[r²SCAN+rVV10] hydroxylated (-111) surface of monoclinic HfO2 with 2.3 terminal and 2.3 bridging OH groups per nm², Si atom (bonded to C and 3 Cl, and to O of the surface) of intact adsorbed SiMeCl3, coverage 0.76 per nm² (remark: at best metastable, as a reacted form is lower): Si–C bond length = 1.85 Å, distance from Si to its nearest bonded Cl neighbour = 2.14 Å, distance from Si to its farthest bonded Cl neighbor = 2.30 Å, Si–O(surf) bond length = 1.71 Å, vertical distance above the highest heavy atom of the adsorbate-free surface = 1.5 Å
[PBEsol] a single In adatom on θ-TaN(0001), with a full layer of NH in the places of the next N, unreacted with the surface (remark: the same calculation in r2SCAN+rVV10 missed its lab check; an idealized termination): energy gain on adsorption of an isolated atom, E(slab) + E(free atom) − E(adatom/slab) = 2.01 eV
[r²SCAN+rVV10] amorphous TiO2, one N2 molecule, at one cell's bottleneck, centred 1.57 Å from the nearest atom of the undisturbed glass, closest contact N to O 2.17 Å (remark: not checked against measurements; a learned potential made the glass; bonds of the glass change; the gas only turns or shifts at the saddle; the barrier is only a lower bound for its path; a lower path may be missing): energy barrier for permeation from the gas phase to the highest saddle point on the most favourable path through the glass = 4.32 eV, migration barrier from the lowest-energy site to the highest saddle point on the most favorable path through the glass = 3.55 eV, ZPE correction to the activation energy of permeation = 0.07 eV
[r²SCAN molecular dynamics] initially bare Si(100), with buckled dimers (p(2×2)), then modified (added Cl: 8.5 per nm²), recoil ejection of Cl from the surface, kick along the outward normal to the Cl atom, which has 1 Cl-Si bond to the surface and is outermost, 1.18 nm² cell at 0 K (remark: this method missed its lab check on differences between elements' cohesive energies; may be off, as the trajectory didn't conserve energy well; from the kinematics of one elastic head-on hit from behind, so not a sputtering threshold): lowest helium ion kinetic energy that can impart the threshold recoil = 11.8 eV, lowest neon ion kinetic energy that can impart the threshold recoil = 4.66 eV, lowest argon ion kinetic energy that can impart the threshold recoil = 4.32 eV, lowest krypton ion kinetic energy that can impart the threshold recoil = 5.15 eV, lowest xenon ion kinetic energy that can impart the threshold recoil = 6.43 eV, threshold incident electron energy Eth for knock-on ejection = 65.4 keV
[r2SCAN] beta-Ga2O3, Li_{Ga}-Sn_{Ga} associate, charge -1, on the Ga site with 6 O at 1.94 to 2.07 Å, atom: Sn with 6 O at 1.97 to 2.15 Å, part of the defect: ground-state partial charge on tin from Bader analysis = 2.55 e
[r²SCAN+rVV10] Mo(110), with half a layer of O in threefold hollows (2×1), surface Mo atom (bonded to 2 O and 10 Mo, and to F of the adsorbate; 1.1 Å below the adsorbate-free surface's top heavy atom) beside reacted ClF3 (split into Cl (on Mo) and 3 × F (on Mo)), coverage 0.89 per nm² (remark: other products may be lower): distance from Mo to its nearest bonded O neighbour = 2.01 Å, distance from Mo to its farthest bonded O neighbor = 2.04 Å, length of the shortest molybdenum–molybdenum bond = 2.67 Å, longest Mo–Mo bond length = 3.26 Å, length of the Mo-F bond to the adsorbed species = 2.32 Å
[harmonic transition-state theory on optB88-vdW//rev-vdW-DF2] SiH3CH3* → SiH2CH3* + H* over RuSi(110) in the CsCl structure type, Ru/Si-terminated, carrying 6.2 CO/nm², 0.97 nm² cell (remark: the same calculation in rev-vdW-DF2 missed its lab check on clean surfaces' barriers; it may split as it lands): decadic logarithm of the forward rate coefficient in s⁻¹ at 200 °C = 6.4, decadic logarithm of the forward rate coefficient in s⁻¹ at 300 °C = 7.6, decadic logarithm of the forward rate coefficient in s⁻¹ at 400 °C = 8.4
[r²SCAN on HSE06 geometries] bixbyite In2O3, C_{O}-Ti_{In} associate, charge +2, spin 1/2, on the In site with 6 O at a mean 2.19 Å, about C1 symmetry, nucleus: O with 1 C at 1.37 Å and 1 Ti at 2.00 Å, 1.37 Å from the atom with the most spin: CQ(¹⁷O) = -5.64 MHz, net spin within the atom's Voronoi cell = 0.171 electrons
[ωB97M-V/SMD//B3LYP-D4] the third transition state in the aqueous cleavage of the Ge-O bond of Ge(OH)3-OSiH3 (a cluster model of SiGe's oxide) by water, 6 further explicit waters, in pure water, associative path; at this point: H transfer: Ge-O Wiberg bond order (bond to the leaving group) = 0.42, intrinsic atomic orbital (IAO) charge on the Ge center = 1.72 e, IAO-derived partial atomic charge on the O being displaced = -0.89 e
[r²SCAN with half a core hole] In-Ga-Zn oxide (amorphous, 1:4:1 metal atomic ratio), O atom (neighbours Ga at 1.83 Å (which has 4 O), Ga at 1.88 Å (5 O), Ga at 1.95 Å (5 O)), defect-free, quenched sample 4, 1 eV broadening, energy scale calibrated to ZnO's measured peak (remark: not checked against measurements; a learned potential made the glass): O K-edge σ_abs at peak 1 of 2 = 0.74 Mb, O K-edge XAS intensity at the top of peak 2 of 2 (as a cross section) = 1.03 Mb
[r²SCAN-D4//ωB97X-D3(BJ)] the reactant complex of the gas-phase protolysis Ti(CH3O)F3 + CH3OH → Ti(CH3O)2F2 + HF, singlet (remark: not checked against measurements): enthalpy change from the free reactants at 298 K = -54.3 kJ mol⁻¹
[DD-r²SCAN] α-quartz SiO2 (space group No. 154), C_{O}-K_{i} associate, in its lowest form at each charge (remark: the supercell may bias an open shell's anisotropy; not checked against measurements): formation energy sensitivity to equibiaxial tensile strain in the (001) plane for the defect with charge 0, ∂E_form/∂ε = -134 meV/%, strain sensitivity of the defect formation energy under [100] uniaxial tensile stress, signed minimum over orientations (q = 0) = -79 meV/%, highest slope of formation energy vs. tensile strain among defect orientations, uniaxial stress along [100], charge 0 = -21 meV/%